Simulation summary

At the r²SCAN level, Zr3AgN in Cmcm shows a ΔE_f of -0.9 eV per atom.
According to r²SCAN, BaMn2O4 in P2_1/m has a ΔE_f of -2.4 eV per atom.